{"compound": "Ba₆Zn₂Ga", "space_group": "Fmmm", "method": "optB86b-vdW", "calculated band gap [eV]": 0.00}
{"compound": "cubic perovskite lead zirconate", "method": "r2SCANh", "remark": "without LO-TO splitting", "highest zone-center phonon frequency [cm⁻¹]": 554}
{"compound": "Re4Al7Ge", "space_group": "P3212", "method": "r2SCAN", "remark": "the magnetic order is undecided", "largest atomic moment [μB]": 0.12, "magnetisation [T]": 0.04, "size of the spin polarisation at Fermi level [%]": 3, "lead of parallel spins over the best other order [meV per magnetic atom]": 1}
{"compound": "CdSbP", "space_group": "P4₁22", "method": "r2SCAN", "bulk modulus [GPa]": 42}
{"compound": "vanadium monoxide", "space_group": "Pmmn", "system": "temperature: 300, mass of: O, mass: 32.0", "method": "Boltzmann equation in r2SCAN+U, with O's mass set to 32", "mean width of the phonons, as a share of their frequency, at 300 K by the Boltzmann equation in r2SCAN+U, with one element's mass changed [%]": 0.38, "share of the lattice thermal conductivity that is tunnelling between modes at 300 K by the Boltzmann equation in r2SCAN+U, with one element's mass changed [%]": 0.27, "share of the heat-carrying phonons' scattering that is by four-phonon collisions at 300 K by the Boltzmann equation in r2SCAN+U, with one element's mass changed [%]": 11.9, "free path beyond which half of the heat is carried at 300 K by the Boltzmann equation in r2SCAN+U, with one element's mass changed [nm]": 42.4}
{"compound": "TiTaRu4AlSi", "space_group": "P4/mmm", "system": "temperature: 300", "method": "Boltzmann equation in PET-MAD, on a structure that the potential relaxed and DFT didn't", "mean lattice thermal conductivity at 300 K by the Boltzmann equation in a learned potential [W/(m K)]": 19.01, "lattice thermal conductivity in its best direction at 300 K by the Boltzmann equation in a learned potential [W/(m K)]": 20.36, "lattice thermal conductivity in its worst direction at 300 K by the Boltzmann equation in a learned potential [W/(m K)]": 16.32, "ratio of the best direction's lattice thermal conductivity to the worst's at 300 K by the Boltzmann equation in a learned potential": 1.25, "mean lattice thermal conductivity with one isotope of each element at 300 K by the Boltzmann equation in a learned potential [W/(m K)]": 21.32, "mean width of the phonons, as a share of their frequency, at 300 K by the Boltzmann equation in a learned potential [%]": 0.38}
{"compound": "Ag₂BiHg₂Al₄SbTe₆", "space_group": "Pmm2", "method": "r2SCAN", "formation energy [eV per atom]": -0.28}
{"compound": "Ba4Ca2LaAgHf8O24", "space_group": "Pm", "method": "r2SCAN", "shear modulus [GPa]": 88, "Young's modulus [GPa]": 224}